Nb$_2$MoRu (space group #225), neutral nitrogen interstitial, 32-atom cell, from the pure elements
functional: r2SCAN+D3(BJ)+SOC
formation enthalpy: -0.39 eV